formula & symmetry & case & functional & remark & formation energy E$_f$ [eV] \\
\hline
Cs$_2$RbFeF$_6$ & Fm$\bar{3}$m & neutral Li interstitial (Li$_\text{i}$), supercell size: 30 atoms, reference: pure elements & DFT-PBEsol & - & -1.39 \\
ordered InP$_{0.75}$Sb$_{0.25}$ & R3m & neutral P-on-Sb antisite defect (PSb), supercell size: 32 atoms, reference: pure elements & DFT (r2SCAN) & - & -0.52 \\
Ti$_6$N$_2$O & P$\bar{3}$1m & neutral N vacancy (VN), supercell size: 27 atoms, reference: pure elements & DFT (r2SCAN) & - & 4.34 \\
Sn4Ge3Si9 & Pm & neutral Ge vacancy (next to 2 Ge, 1 Si and 1 Sn), 32-atom cell, from the pure elements & DFT-PBEsol & doubtful & 1.44 \\
ZrMoS4 & P-3m1 & neutral S interstitial, 48-atom cell, from the pure elements & hybrid DFT (HSE06) & doubtful: it includes the strain energy of another functional's geometry & 2.04 \\
Zr$_2$PdAu & P4/mmm & neutral Au vacancy (VAu), supercell size: 32 atoms, reference: pure elements & DFT-PBEsol & - & 2.50 \\
BaMgCu & P4/nmm & neutral Cu vacancy, 24-atom cell, from the pure elements & PET-OMat-S (machine-learned potential) & doubtful: it relaxed to a cell whose proportions differ from the given one's by over 8% & 0.40 \\
ordered Cd$_{0.5}$Zn$_{0.5}$Te & P3m1 & neutral native Zn interstitial (Zn$_\text{i}$), supercell size: 36 atoms, reference: pure elements & SevenNet-l3i5 (machine-learned potential) & - & 1.09 \\
Nb$_6$RhAu & Pm$\bar{3}$ & neutral Nb-on-Rh antisite defect (NbRh), supercell size: 32 atoms, reference: pure elements & DFT (r2SCAN) & - & 0.94 \\
Rh$_5$In$_7$ & I4mm & neutral In vacancy (VIn) (site 2 of 3), 36-atom host supercell, Rh-rich regime & hybrid DFT (HSE06) & doubtful: it includes the strain energy of another functional's geometry & 1.60 \\
SnPt$_3$SSe$_7$ & P3m1 & neutral O interstitial (O$_\text{i}$), supercell size: 48 atoms, reference: pure elements & DFT-PBEsol & doubtful: it includes the strain energy of another functional's geometry & -0.31 \\
Ca$_2$GaBi$_4$ & I4/mmm & neutral Bi-on-Ca antisite defect (BiCa), supercell size: 28 atoms, reference: pure elements & DFT (r2SCAN) & - & 2.88 \\
Y$_{10}$Sn$_3$As$_3$ & P$\bar{6}$2m & neutral H interstitial (H$_\text{i}$), supercell size: 32 atoms, reference: pure elements & hybrid DFT (HSE06) & doubtful: it includes the strain energy of another functional's geometry & -0.60 \\
Cu$_2$Al$_5$ & R$\bar{3}$m & neutral Al vacancy (VAl) (next to 9 Al and 3 Cu), 49-atom host supercell, Al-rich regime & hybrid DFT (HSE06) & doubtful: it includes the strain energy of another functional's geometry & 0.82 \\
MnWN$_2$ & P6$_3$/mmc & neutral W vacancy (VW), supercell size: 32 atoms, reference: pure elements & DFT (LDA) & doubtful: it includes the strain energy of another functional's geometry & 2.43 \\
HfZrCoSi2 & C2/m & neutral Co-on-Hf antisite, 30-atom cell, from the pure elements & r2SCAN+rVV10 & doubtful: it includes the strain energy of another functional's geometry & 2.61 \\
Sr$_4$Pt$_3$Ga & Pmm2 & neutral Sr vacancy (VSr) (next to 2 Ga and 5 Pt), supercell size: 32 atoms, reference: pure elements & r2SCAN+SOC & doubtful: it includes the strain energy of another functional's geometry & 2.04 \\
GaBAs$_2$ & Fmm2 & neutral Ga-on-B antisite defect (GaB) (site 1 of 2), supercell size: 32 atoms, reference: pure elements & hybrid DFT (HSE06) & doubtful: it includes the strain energy of another functional's geometry & -0.66 \\
TiTaW$_{14}$ & Cmmm & neutral W vacancy (VW) (site 5 of 6), supercell size: 32 atoms, reference: pure elements & SevenNet-l3i5 (machine-learned potential) & - & 3.42 \\
ZrNb$_2$MoN$_4$ & P3m1 & neutral Zr vacancy (VZr), supercell size: 32 atoms, reference: pure elements & DFT (r2SCAN) & - & 0.78 \\
Zn7Se5Te2 & R3m & neutral Se interstitial, 42-atom cell, from the pure elements & DFT (r2SCAN) & - & 1.93 \\
Zr4AuN3 & P63/mmc & neutral Au vacancy, 48-atom cell, from the pure elements & r2SCAN+SOC & doubtful: it includes the strain energy of another functional's geometry & 2.00 \\
In$_4$Ga$_2$As$_3$Sb$_3$ & P1 & neutral In-on-As antisite defect (InAs) (site 3 of 3), supercell size: 36 atoms, reference: pure elements & DFT-PBEsol & doubtful & 1.75 \\
ordered PbS$_{0.625}$Se$_{0.375}$ & Pmm2 & neutral Pb vacancy (VPb) (site 2 of 8), supercell size: 32 atoms, reference: pure elements & DFT-PBEsol & - & 2.24 \\
Ti$_3$Pt$_3$Ge$_2$Si & Imm2 & neutral Ge-on-Ti antisite defect (GeTi) (site 1 of 2), supercell size: 36 atoms, reference: pure elements & TM & doubtful: it includes the strain energy of another functional's geometry & 2.05 \\
orthorhombic CoO₄SnZn & Imma, #74 & neutral Sn_{Co} defect, 28-atom cell, chemical potentials of the pure elements & hybrid DFT (HSE06) & doubtful: it includes the strain energy of another functional's geometry & 4.17 \\
Ag$_2$GaAl$_6$ & C2/m & neutral O interstitial (O$_\text{i}$), supercell size: 27 atoms, reference: pure elements & hybrid DFT (HSE06) & doubtful: it includes the strain energy of another functional's geometry & -3.34 \\
Ir$_2$ZnGa & P4/mmm & neutral Zn-on-Ga antisite defect (ZnGa), supercell size: 32 atoms, reference: pure elements & DFT-PBEsol & - & 0.75 \\
Ti$_{12}$AgZn$_3$ & P4/mmm & neutral Zn vacancy (VZn) (site 2 of 2), supercell size: 32 atoms, reference: pure elements & PET-OMat-S (machine-learned potential) & - & 2.72 \\
Sc4SnBiN2 & P-6m2 & neutral Sn-on-Sc antisite (site 1 of 2), 32-atom cell, from the pure elements & DFT (r2SCAN) & - & 4.42 \\
YScGa$_2$N$_4$ & P2/m & neutral Y vacancy (VY), supercell size: 32 atoms, reference: pure elements & r2SCAN+D3(BJ) & - & 8.48 \\
MgPb$_5$S$_2$Se$_4$ & P$\bar{1}$ & neutral Se-on-Pb antisite defect (SePb) (next to 2 S and 4 Se), supercell size: 36 atoms, reference: pure elements & DFT (r2SCAN) & doubtful: it includes the strain energy of another functional's geometry & 2.28 \\